Simulation summary

Crystal & Symmetry & Case & Theory & Remark & Result \\
\hline
TiNb$_2$Mo & Fm$\bar{3}$m & (110)-oriented surface, slab thickness = 9.1 Å & HISS & - & work function 4.55 eV \\
cubic V$_3$Si & - & substitutional Be on the Si site (Be$_{\mathrm{Si}}$), 1 in every 8 substituted & rSCAN & doubtful: it includes the strain energy of another functional's geometry & substitution energy 2.25 eV \\
Sc$_5$Ru$_4$In & P4/mmm & (101)-oriented surface, slab thickness = 6.3 Å & HSE06 hybrid DFT & - & work function 3.54 eV \\
AgCu5 & Cmmm & (010) surface, 5.5 Å film & r2SCAN+SOC & - & theoretical band gap 0.00 eV \\
Ca2PbBr6 & P-31m & (10-10) surface, 12.6 Å film & HSE12 & - & theoretical band gap 4.95 eV \\
Mn$_2$Ir & - & (010)-cut slab, thickness of about 7 Å, with substitution of the outermost Ir by Co & r2SCAN meta-GGA & doubtful & work function 3.95 eV \\
La$_2$Zr$_2$O$_5$Te$_2$ & I4/mmm & (101)-oriented surface, slab thickness = 8.1 Å & HISS & - & electron affinity 1.88 eV \\
YCr2CoC & P4/mmm & - & DFT (PBEsol) & - & net magnetic moment 0.68 μB/atom \\
Ba$_2$CN$_2$I$_2$ & C2/m & neutral I antisite on the C site (I$_{\mathrm{C}}$), 28-atom simulation cell & HSE06 hybrid DFT & - & theoretical widest gap near the Fermi level 1.665 eV; theoretical gap between filled and empty levels 1.640 eV; net spin moment of the cell 1 μB; largest spin moment on one atom 0.327 μB \\
CaPdAgSi2 & - & (100) film, about 10 Å thick, with Au for the outermost Ag & HSE06 hybrid DFT & - & density of states within about 0.2 eV of the Fermi level 0.390 states/eV per atom \\
GdScO3 & Pnma & Rh substituting for Gd, 1 in 8 & DFT (PBEsol) & - & lattice constant a 5.694 Å; lattice constant b 7.892 Å; lattice constant c 5.414 Å; change in volume per atom -1.081 % \\
ZrNiCuAl & F$\bar{4}$3m & substitutional Ga on the Al site (Ga$_{\mathrm{Al}}$), 1 in every 8 substituted & r2SCAN meta-GGA & - & density of states within about 0.4 eV of the Fermi level 0.440 states/eV per atom \\
In$_5$As$_2$Sb$_3$ & C2/m & neutral O interstitial (O$_{\mathrm{i}}$), pure-element reservoirs, 30-atom supercell & DFT (PBEsol) & - & formation energy -1.73 eV \\
AgIn$_2$PSe$_2$ & I$\bar{4}$m2 & (100)-oriented surface, slab thickness = 4.2 Å & DFT (PBEsol) & - & ionization energy 4.58 eV \\
Ga$_3$Al$_5$As$_6$Sb$_2$ & R3m & - & r2SCAN meta-GGA & - & lattice constant a 4.101 Å; lattice constant c 80.45 Å \\
InSbTe2 & R-3m & - & DFT-LDA & - & shear modulus (Hill average) 24.59 GPa; Young's modulus (Hill average) 62.07 GPa; elastic constant C11 76.99 GPa; elastic constant C12 22.12 GPa; elastic constant C13 34.65 GPa \\